HSE predicts that O vacancy decorated with 2 H atoms near the amorphous Al₂O₃/amorphous SiO₂ interface (0.5 Å into the amorphous SiO2 from interface 1) (remark: one site in one model; shallow levels aren't counted; the passivant doesn't stay bonded at the defect; includes a wider rearrangement of the stack) has a stable charge state at the a-Al₂O₃ VBM of 4 e and a stable charge state at the CBM of amorphous Al₂O₃ of -2 e.